Computed values

When the Sc-Nb-Ru-Rh compound ScNbRuRh (F-43m) is calculated with GAM, the average DOS within approximately ±0.4 eV of the Fermi level is 0.850 states/eV per atom.

When the (11-20) surface of KTlO2 (R-3m) (6.9 Å film) is calculated with mBEEF, the ionization potential is 4.94 eV.